Ge₃Sn₂ (space group C2/m, No. 12) by optB86b-vdW -> theoretical bandgap 0.00 eV
Au₃Cl₃Cs₃KRb₂ (space group Cm, No. 8) by CAM-B3LYP -> theoretical bandgap 5.77 eV